Calculated properties

PS2Se3Y6 (C2/m, monoclinic), (010)-oriented surface, film thickness 5.9 Å
functional: HSE
remark: doubtful
density of states within about 0.2 eV of the Fermi level: 0.395 states/eV per atom

Au3Ba2Si (Pmm2, orthorhombic), neutral Au vacancy (next to 2 Si), 24-atom simulation cell, with respect to the elemental phases
functional: MACE-MPA-0 (machine-learned potential)
formation energy: 1.71 eV

Al3Pt4Zn (I4/mmm, tetragonal), (100)-oriented surface, film thickness 4.0 Å
functional: PET-MAD-S 1.6 (machine-learned potential)
surface energy: 1.65 J/m²

BiPt2Sn (P-6m2, hexagonal), neutral antisite Bi on the Pt sublattice, 32-atom simulation cell, with respect to the elemental phases
functional: r2SCAN+D3(BJ)
formation energy: 2.88 eV

PSr2 (R-3m, rhombohedral), (11-20)-oriented surface, film thickness 8.9 Å
functional: HISS
remark: doubtful: the gap is so narrow that the bands may be crossed or inverted
theoretical smallest direct gap: 0.400 eV

Ag3CsF6 (P1, triclinic), neutral Ag vacancy (site 2 of 3), 30-atom simulation cell, with respect to the elemental phases
functional: SevenNet-0 (machine-learned potential)
formation energy: 0.79 eV

AuNi2Sn4 (R-3m, rhombohedral), Ag on the Ni site, sublattice concentration 1/8
functional: GGA-PBEsol
substitution energy: 1.04 eV

BiCa2S (R-3m, rhombohedral)
functional: r2SCAN+SOC
density of states within about 0.2 eV of the Fermi level: 0.349 states/eV per atom
mean Fermi velocity: 5.443 10⁵ m/s